DFT results

With DFT (r2SCAN), we obtain for Zr2Cu2SnSiP2 (space group P-4m2) a DOS within ~0.4 eV of E_F of 0.178 states/eV per atom.
With optB86b-vdW, we obtain for orthorhombic HfZrFeNi (space group No. 38) a DOS within ~0.4 eV of E_F of 0.917 states/eV per atom.